{"formula": "Ta2BiO6F", "sg": "Imma", "case": "carriers: electrons", "xc": "HSE", "minimum eigenvalue of the non-SOC HSE06 electron effective mass tensor [m₀]": 0.52, "maximum eigenvalue of the non-SOC HSE06 electron effective mass tensor [m₀]": 0.75, "assured HSE06 electron DOS effective mass without spin-orbit coupling [m₀]": 0.62, "HSE06 electron complexity factor without spin-orbit coupling": 0.90, "assured n-type complexity factor calculated with HSE06 neglecting spin-orbit interaction": 0.90, "smallest direct gap from the lowest conduction band to the next higher band near the conduction band minimum (HSE06, no spin-orbit coupling) [eV]": 0.68}